Computed values

## antifluorite Mg2Pb, electrons
HSE06 + spin-orbit coupling results
highest power factor over relaxation time (300 K): 18 ×10¹⁰ W/(m K² s)
highest power factor over relaxation time (600 K): 67 ×10¹⁰ W/(m K² s)
highest power factor over relaxation time (900 K): 130 ×10¹⁰ W/(m K² s)

## Sr2CaTe3 (P-3m1), electrons
HSE06 + spin-orbit coupling results
highest power factor over relaxation time (300 K): 10 ×10¹⁰ W/(m K² s)
highest power factor over relaxation time (600 K): 27 ×10¹⁰ W/(m K² s)
highest power factor over relaxation time (900 K): 49 ×10¹⁰ W/(m K² s)